DFT results

Task: estimate the r2SCAN+rVV10 result for Na$_{3}$Cu$_{2}$SiP$_{3}$ [Pmmn].
Answer: total magnetic moment per atom 0.00 μB per atom

Q: What does PBE give for ZnB2O4 [P21212]?
A: The total magnetic moment per atom is 0.00 μB per atom.

Task: estimate the r2SCAN+U result for Cs$_{3}$Ni$_{2}$F$_{7}$ [Cmmm].
Answer: total magnetic moment per atom 0.00 μB per atom

Q: What does PBE give for V$_{2}$FeSi$_{6}$ [C222]?
A: The total magnetic moment per atom is 0.00 μB per atom.